When CuInY2 [P4/mmm] is calculated with rVV10, the S-wave velocity of the polycrystalline material is 2.235 km/s and the Debye temperature derived from elastic moduli is 255.9 K. When neutral antisite Ge on the Si sublattice in ordered Si0.125Ge0.875 [P3m1] (in the silicon-rich limit, using a cell of 72 atoms) is calculated with PBE (remark: doubtful: it includes the strain energy of another functional's geometry), the defect formation enthalpy ΔHf is -0.04 eV. When the (001) surface of Ni3Sn4 [C2/m] (9.9 Å thick) is calculated with LDA, the vacuum work function is 4.57 eV. We ran LDA on a sheet of 2H-SSeW (2-layer slab) (remark: doubtful) and found that its electron affinity is 3.65 eV. When AlAs3In2 [Cmc21] is calculated with PET-OMat-S (machine-learned potential), the enthalpy of formation is -0.31 eV atom⁻¹. We ran r2SCAN on Sn4Sr [Cmcm] (remark: doubtful: it includes the strain energy of another functional's geometry) and found that its enthalpy of formation is -0.29 eV atom⁻¹. When the (100) surface of C49 titanium disilicide [Cmcm] (3.5 Å thick) is calculated with RPBE, the mean density of states in a window of roughly ±0.2 eV centred on EF is 1.177 states/eV per atom. When Al4RhRu3 [Im-3m] is calculated with PBEsol, the longitudinal sound velocity vl (polycrystalline) is 6.760 km/s, the S-wave velocity of the polycrystalline material is 3.756 km/s and the Debye temperature derived from elastic moduli is 527.6 K. When a sheet of ordered MoS1.5Se0.5 [C2/m] (1L nanosheet) is calculated with LDA, the enthalpy of formation is -0.94 eV atom⁻¹. When the (11-20) surface of CdHgS3Zn [P3m1] (8.0 Å thick) is calculated with PBEsol, the electron affinity is 4.44 eV. When the (100) surface of ordered GaP0.4As0.6 [Imm2] (3.9 Å thick) is calculated with PBEsol+D3(BJ), the electron affinity is 3.69 eV. We ran r2SCAN+D3(BJ) on ordered Sn0.75Ge0.25S2 [P2/m] and found that its unit-cell parameter a is 8.580 Å, its b lattice parameter is 3.597 Å, its lattice constant c is 8.629 Å, its ρ is 4.278 g cm⁻³, its average nearest-neighbor distance ⟨dNN⟩ is 2.500 Å and its β (conventional cell) is 92.80 °. We ran PBE on the (10-11) surface of Al4Mg [R-3m] (5.0 Å thick) (remark: doubtful) and found that its mean density of states in a window of roughly ±0.2 eV centred on EF is 0.462 states/eV per atom. When a sheet of 1T-stannic sulfide (4-layer slab) is calculated with GLLB-SC, the calculated band gap Eg is 2.59 eV. Experimentally, SnS2 (P-3m1) has a band gap of 2.27 eV (monolayer). We ran PET-MAD-S 1.6 (machine-learned potential) on the (010) surface of GeSc2Se2Te2 [Imm2] (5.7 Å thick) and found that its γ_surf is 0.22 J m-2. When the (110) surface of O4RhTa [I41md] (7.1 Å thick) is calculated with revTPSS, the electron affinity is 5.96 eV. When the (110) surface of tantalum(IV) carbide [F-43m] (3.4 Å thick) is calculated with revPBE, the mean density of states in a window of roughly ±0.2 eV centred on EF is 1.163 states/eV per atom. When MgZn2Al2Si3N8 [Pm] is calculated with PBE+D3 (remark: doubtful: it includes the strain energy of another functional's geometry), the enthalpy of formation is -0.95 eV atom⁻¹. When S-phase Al2CuMg is calculated with PBEsol, the mean density of states in a window of roughly ±0.4 eV centred on EF is 0.264 states/eV per atom. When the (110) surface of rock-salt BaS [Fm-3m] (6.8 Å film) is calculated with PBE+D3(BJ), the ionization energy is 3.45 eV. Experimentally, BaS (cubic, Fm-3m) has an ionisation energy of 4.9 eV (298 K, photoelectric threshold). When the (100) surface of alpha-CdSO4 [Pmn21] (13.2 Å film) is calculated with PBE+D3, the ionization energy is 7.38 eV. When C substituting for N (next to 3 Ge) in Ge3Si3N8 [P-6] (1 in 16) is calculated with MS2, the total magnetic moment per cell is 1 Bohr magnetons and the maximum spin magnetic moment on a single atom is 0.246 Bohr magnetons. When the (001) surface of LaIrSi-type AsBaPt (13.6 Å thick) is calculated with PBE, the average nearest-neighbor distance ⟨dNN⟩ is 2.725 Å, the height difference between the highest and lowest nuclei in the film is 12.73 Å and the minimum atomic pair distance r_min is 2.411 Å. When the (010) surface of ordered Si0.5Ge0.5 [Ama2] (11.1 Å film with H-terminated surfaces) is calculated with HSE06@PBE, the electron affinity is 3.35 eV. When a Si substitutional on N (next to 1 Al and 3 Ga) in AlGa4N3P2 [R3m] (Si doping level: 16.7%) is calculated with PBEsol, the unit-cell parameter a is 3.463 Å, the lattice constant c is 44.32 Å, the ⟨d⟩ from the doped site to its 4 NNs is 2.413 Å and the atomic volume change ΔΩ/Ω0 is 6.934 %. We ran r2SCAN on Mg substituting for In (site 1 of 2) in InGaAlSb3 [P1] (1 in 4) and found that its unit-cell parameter a is 4.348 Å, its b lattice parameter is 7.316 Å, its lattice constant c is 11.84 Å, its ⟨d⟩ from the doped site to its 4 NNs is 2.777 Å and its atomic volume change ΔΩ/Ω0 is -0.788 %. When As substituting for Se (site 2 of 3) in Cd4Se3Te [Cm] (1 in 12) is calculated with PBEsol, the unit-cell parameter a is 16.20 Å, the b lattice parameter is 4.356 Å, the lattice constant c is 7.569 Å, the ⟨d⟩ from the doped site to its 4 NNs is 2.584 Å and the atomic volume change ΔΩ/Ω0 is -0.257 %. We ran vdW-DF-cx on the (001) surface of aluminium orthophosphate [P21] (13.5 Å thick) and found that its calculated smallest direct gap is 4.485 eV. We ran PBE on Ga substituting for Sn in TiSnS4 [Imma] (1 in 6) (remark: doubtful: it includes the strain energy of another functional's geometry) and found that its substitutional energy is -0.08 eV. We ran PBE on ordered ZnS0.75Se0.25 [Amm2] and found that its unit-cell parameter a is 3.900 Å, its b lattice parameter is 7.803 Å, its lattice constant c is 11.03 Å, its ρ is 4.320 g cm⁻³, its average nearest-neighbor distance ⟨dNN⟩ is 2.371 Å and its mean nearest-neighbour (NN) distance of zinc for a coordination number of 4 is 2.389 Å. We ran PBE on the (11-20) surface of TiNiSi4 [R-3m] (5.5 Å film) (remark: doubtful: it includes the strain energy of another functional's geometry) and found that its γ_surf is 1.56 J m-2. When the (100) surface of Cl2MgNa4Te2 [I4/mmm] (5.9 Å thick) is calculated with PBE, the γ_surf is 0.09 J m-2.